DFT results

PBEsol on r2SCAN geometries gives tungsten impurity atoms dissolved in NiAl in Pm$\bar{3}$m (chemical potentials bounded by the elemental phases or spontaneous vacancy formation, competing compounds not considered) (remark: the same calculation in r2SCAN missed its lab check; this route is in doubt) an equilibrium activation energy of diffusion by Ni vacancies, from its most stable site (Ni-rich) of 5.38 eV and an equilibrium activation energy of diffusion by Ni vacancies, from its most stable site (Al-rich) of 2.57 eV. transition-state theory on ωB97M-V//r2SCAN+rVV10 gives the reaction SiH3* + H* → SiH2* + H2(g) (elimination from an adsorbed fragment; the group's H leaves with the other site's H, and its Si atom bonds to that site) at neighbouring atoms of two dimers in one row (Si-SiH3 and Si-H) on otherwise H-covered Si(001)-2×1 (2.36 nm² cell) (remark: not checked against measurements) a log10 of the rate constant of crossing the barrier in s⁻¹ (400 °C) of -12.9, a log10 of the rate constant of crossing the barrier in s⁻¹ (600 °C) of -7.0, a log10 of the rate constant of crossing the barrier in s⁻¹ (800 °C) of -3.3 and a log10 of the rate constant of crossing the barrier in s⁻¹ (1000 °C) of -0.8. HSE06 on r2SCAN+rVV10 geometries predicts that charge-compensated Gd/Ce co-doped polar orthorhombic Hf$_{0.5}$Zr$_{0.5}$O$_2$ (Pca2_1) with Gd on 6.25% and Ce on 3.12% of cation sites and vacancies on 1.56% of O sites (0 GPa, one Zr$_{15}$Hf$_{14}$Gd$_2$CeO$_{63}$ quasirandom supercell, lowest of the unconstrained ferroelectric switching paths found, 32 formula units) (remark: 4f levels left out) has a calculated band gap (at the transition state) of 3.64 eV. HISS gives an N dangling bond (backed by two Al and one Ga) with O in place of the N near the interface of SiO2 on the polar faces of Al0.25Ga0.75N (1.0 Å into the Al0.25Ga0.75N from interface 2, the N face, (000-1), of Al0.25Ga0.75N against SiO2) (remark: one site in one model; shallow levels aren't counted) a stable charge across the gap of Al0.25Ga0.75N of 0.00 e. DFT-r2SCAN predicts that an H interstitial near where Al$_2$O$_3$ meets the (0001) face of Al$_{0.25}$Ga$_{0.75}$N (z = 3.8 Å into the a-Al$_2$O$_3$ from interface 1, Al$_{0.25}$Ga$_{0.75}$N Ga face (0001) against amorphous Al$_2$O$_3$, coordination 1 O (q = +1) and 2 Al (q = -1)) (remark: one site in one model; its depth differs with its charge; the same calculation in HSE06 missed its lab check) has a transition level above valence band of Al0.25Ga0.75N (+1/-1) of 2.39 eV. transition-state theory on optB88-vdW//r2SCAN+rVV10 predicts that MoCl5 adsorbed on a full inhibitor layer of CF3COOH (bound by CF3COOH + OH* → C2O2F3* + H2O; 3.4 per nm²) on a-SiO$_2$ slab with 4.1 surface OH per nm² (A = 1.45 nm² per cell) (remark: not checked against measurements; one patch of a glass that a learned potential made; the slab has a lower form; with estimated vibrations) has a Arrhenius activation energy of molecular desorption (400 °C) of 0.69 eV, a log10 of the rate constant of molecular desorption in s⁻¹ (250 °C) of 10.9 and a log10 of the rate constant of molecular desorption in s⁻¹ (400 °C) of 12.4. r2SCAN+rVV10 gives a short-circuited Pt(001)/PbTiO$_3$(001)/Pt(001) capacitor with a tetragonal P4mm film (17 cation planes thick, ending in PbO, fcc Pt strained to fit the film, abrupt single-domain model) (remark: the same calculation in HSE06 missed its lab check) an electron barrier (interface that the polarization points away from) of 1.31 eV, an electron barrier (interface that the polarization points toward) of 0.91 eV, a hole barrier (interface that the polarization points away from) of 0.73 eV and a hole barrier (interface that the polarization points toward) of 1.14 eV. B2GP-PLYP-D3(BJ)//ωB97X-D3(BJ) gives the gas-phase dissociative ionization e⁻ + GaCl2(dmae) → GaCl2⁺ + dmae + 2 e⁻ (dmae: 2-dimethylaminoethoxo) (remark: not checked against measurements) a thermochemical threshold energy at 0 K of 13.13 eV. r2SCAN+rVV10 on r2SCAN geometries predicts that an extra Sc atom in amorphous SiO2 (charge +1, Fermi level at mid-gap, mean over cells' lowest sites) (remark: not checked against measurements; a learned potential made the glass) has a solution energy (against bulk Sc) of -1.03 eV and a solution energy (against a free Sc atom) of -5.23 eV. DFT-r2SCAN gives ZrNi$_2$Si$_2$ in I4/mmm (remark: not checked against measurements) a share of the projected density of states at the Fermi level (Zr s orbitals) of 1 %, a share of the projected density of states at the Fermi level (Zr d orbitals) of 31 %, a share of the projected density of states at the Fermi level (Si s orbitals) of 2 %, a share of the projected density of states at the Fermi level (Si p orbitals) of 15 %, a share of the projected density of states at the Fermi level (Si d orbitals) of 1 % and a share of the projected density of states at the Fermi level (Ni s orbitals) of 1 %. ωB97M(2)//PBE0-D3(BJ) predicts that the gas-phase reaction CrF3 → CrF2 + F has a bond dissociation enthalpy at 298 K of 455.6 kJ/mol. DFT-r2SCAN gives monoclinic (P21/c) Hf0.5Zr0.5O2 with Gd on 3.12% of the cation sites and Ta on 3.12% of the cation sites (stress-free, one quasi-random Hf15Zr15GdTaO64 cell) (remark: not checked against measurements) a shortest edge of the pseudocubic cell of 5.141 Å, a middle edge of the pseudocubic cell of 5.210 Å and a longest edge of the pseudocubic cell of 5.316 Å. PBE0-D3(BJ) predicts that gaseous NiCl2(tmeda) (tmeda: tetramethylethylenediamine) has a Ni-Cl distance (centre to ligand) of 2.202 Å, a Ni-N distance (centre to ligand) of 2.087 Å, an intrinsic atomic orbital charge on the central Ni of 1.17 e and a Bader charge on the central Ni of 1.11 e. PBE0-D3(BJ)//ωB97X-D3(BJ) gives the gas-phase dissociation Zn(SiMe3) → Zn + SiMe3 (remark: not checked against measurements) a bond dissociation energy at 0 K of 0.64 eV. optB88-vdW//r2SCAN+rVV10 predicts that 3-hexyne adsorbed on β-phase Si$_3$N$_4$(0001) covered by 6.0 OH and 6.0 NH per nm² (A = 1.50 nm² per cell) (remark: not checked against measurements; the slab has a lower form) has a molecular adsorption energy (negative if bound) of -0.75 eV. DFT-r2SCAN predicts that Ti_Al–V_Al defect complex in Al$_3$Ti in I4/mmm (D0_22 structure) (remark: not checked against measurements; its lowest form is Ti vacancy plus 2 × Ti on Al's site; uses lower magnetic states in which it wasn't relaxed) has a binding energy (positive if they attract) (Ti vacancy and 2 × Ti on Al's site) of 0.87 eV. HSE06 on r2SCAN+rVV10 geometries predicts that AlN with 16.7% cation-site Gd doping in the layered-hexagonal (h-BN-type) phase, layers held planar (+2% biaxial strain relative to the wurtzite phase's (0001) plane, one Al$_{40}$Gd$_8$N$_{48}$ SQS cell) (remark: this method missed its lab check; 4f levels left out) has a calculated band gap (counting any defect levels) of 2.94 eV. DFT-r2SCAN predicts that an O atom (bonded to 1 In and 2 Ga; 2.51 Å from the defect) at an O vacancy (charge 0; the missing O was bonded to 3 In and 1 Ga; nearest metals In at 1.9 Å, In at 2.0 Å, In at 2.5 Å, Ga at 2.5 Å and Ga at 2.9 Å) in amorphous InGaZnO4 (remark: such values missed their lab check; a learned potential made the glass) has a quadrupole coupling C_Q of ¹⁷O of -4.13 MHz and a field-gradient asymmetry η of 0.73. r2SCAN+rVV10 gives monoclinic P21/c ZrO$_2$ with 6.25% cation-site Zn doping and 3.12% of O sites vacant for charge compensation (no applied stress, one SQS realization with cell contents Zr$_{30}$Zn$_2$O$_{62}$) an effective coordination number of Zn of 5.2, a mean bond length of Zn of 2.076 Å, an effective coordination number of Zr of 6.6, a mean bond length of Zr of 2.135 Å, an effective coordination number of O of 3.4 and a mean bond length of O of 2.133 Å. LAK on r2SCAN geometries predicts that an O atom (bonded to 4 Zn; 3.99 Å from the defect) at interstitial H (charge +1; as a hydroxyl; nearest metals Zn at 2.3 Å, Zn at 2.3 Å, Zn at 2.5 Å, Zn at 2.5 Å and In at 2.6 Å) in amorphous In-Zn-O with In:Zn = 1:3 (remark: such values missed their lab check; a learned potential made the glass) has a quadrupole coupling C_Q of ¹⁷O of 2.95 MHz. scalar-relativistic LDA gives a free pair of neutral scandium and zirconium atoms (lowest potential curve found, separated-atom asymptote set to zero) (remark: not checked against measurements) an interaction energy (0.6 Å apart) of 840.8 eV, an interaction energy (0.7 Å apart) of 508.3 eV, an interaction energy (0.8 Å apart) of 309.8 eV, an interaction energy (0.9 Å apart) of 188.8 eV, an interaction energy (1 Å apart) of 119.0 eV and an interaction energy (1.1 Å apart) of 75.13 eV. ωB97X-D3(BJ) predicts that the reactant complex of the gas-phase protolysis Ir(EtCp)(cod) + HCl → Ir(cod)Cl + EtCpH (singlet; EtCpH: 1-ethylcyclopentadiene, cod: 1,5-cyclooctadiene) has a H-C distance (bond that the reaction forms) of 2.79 Å and a H-C Mayer bond order (bond that the reaction forms) of 0.00. B3LYP-D4/C-PCM gives Ge–Si oxidation by H$_2$O$_2$(aq) in SiGe modeled as the GeH(SiH$_3$)F-SiH$_3$ cluster (microsolvated by 3 additional H2O, c(etchant) = 1 mol/L, oxidation in multiple steps) (remark: this method missed its lab check; ωB97M-V's barriers for Ge and SiGe are far above those from measured etch rates) a Gibbs energy rise at 25 °C (between the two points that set ωB97M-V's barrier) of 98.2 kJ/mol. r2SCAN on r2SCAN+rVV10 geometries gives an F atom (bonded to Si of the surface; one of 2 alike) of reacted F2 (split into 2 × F (on Si)) on H-terminated Si$_{0.5}$Ge$_{0.5}$(100)-(2×1) (one H per dimer atom) (0.82 nm⁻² coverage) (remark: one random arrangement of the alloy; other products may be lower) a Bader charge of F (ground state) of -0.86 e, a Bader charge of F (with the core hole, counting its charge) of -0.05 e and an adsorbate's gain of Bader electrons with the core hole (which overstates the charge transfer) of 0.18.